| Compound | System | Functional | d(B–Br) for the bond formed by the reaction [Å] | Bond order (Mayer) of the B–Br bond formed on going from reactants to products |
|---|---|---|---|---|
| transition state for the gas-phase ligand-exchange reaction MoBr$_4$ + BCl$_3$ → MoBr$_3$Cl + BBrCl$_2$ | triplet path, step 2 of 2 | ωB97X-D3(BJ) | 1.99 | 0.99 |